Computed values

compound; case; functional; remark; result
Si dangling bond with three Si back-bonds in the presence of added OH, near the HfSiO4/Si(001) interface; 0.6 Å into the Si from interface 2, the lower (001) face of Si against HfSiO4; r²SCAN; "one site in one model; the site was built around H, so may be tight; a lower structure may be missing; its depth differs with its charge; not checked against measurements"; "OH-radical binding energy (bound if >0), q = 0 before and after binding 4.80 eV; binding energy relative to the gas-phase OH radical (positive when bound), Fermi energy at the VBM of Si 4.80 eV; binding energy relative to an isolated OH radical (positive if bound), EF at the middle of the Si gap 4.80 eV; passivation energy relative to a free OH radical (positive for binding), EF at the conduction-band edge of Si 4.64 eV"
O dangling bond (backed by one Si) with added OH near the interface of SiO2 on Si(001) (model 2); 3.8 Å into the amorphous SiO2 from interface 2; HISS; "one site in one model; the site was built around H, so may be tight; a lower structure may be missing; not checked against measurements"; OH-radical binding energy (bound if >0), q = 0 before and after binding 1.89 eV
O dangling bond (backed by one Si) with added OH near the interface of SiO2 on Si0.75Ge0.25(001) strained to Si; 5.4 Å into the amorphous SiO2 from interface 1; HSE06; "one site in one model; has a partly filled orbital; the site was built around H, so may be tight; a lower structure may be missing; not checked against measurements"; OH-radical binding energy (bound if >0), q = 0 before and after binding 2.16 eV
As dangling bond (backed by two Ga and one Al) with added OH near the interface of Al2O3 on As-terminated GaAs(001); 1.0 Å into the GaAs from interface 2, the lower As-terminated (001) face of GaAs against Al2O3; HSE06; "one site in one model; the site was built around H, so may be tight; a lower structure may be missing; the passivant also bonds to other atoms; not checked against measurements"; "binding energy of OH (positive for bound) referenced to the free OH radical, EF at the valence-band maximum of GaAs 2.34 eV; Eb relative to an isolated OH radical (positive if bound), EF at midgap of GaAs 2.96 eV; binding energy (positive if bound) relative to a free OH radical, Fermi level at the CBM of GaAs 3.26 eV"